At the rev-vdW-DF2 level, La2AsBr2 in P-3m1, #164 (same cell size and shape as La2PBr2) shows a density of states N(E) averaged over approximately E_F ± 0.2 eV of 0.350 states/eV per atom.
At the HSE level, Sc3As2Se in P-3m1, #164 shows a density of states N(E) averaged over approximately E_F ± 0.2 eV of 0.229 states/eV per atom.
At the r²SCAN level, Gd2B3C2 in Cmmm, #65 (uniaxially strained by +1.5% along [001], zero transverse strain) shows a density of states N(E) averaged over approximately E_F ± 0.2 eV of 0.258 states/eV per atom, a DOS spin polarization near E_F of 4.79 % and a maximum atom-resolved spin moment of 6.846 Bohr magnetons.
At the HSE12s level, NiCo3Ge3Si in R3, #146 (under biaxial strain of -2.4% in the (10-10) plane, other dimensions fixed) shows a density of states N(E) averaged over approximately E_F ± 0.2 eV of 0.255 states/eV per atom, an E(ε) − E(0) of 19.17 meV/atom and a half-trace of the in-plane stress tensor (compression negative) of -12.07 GPa.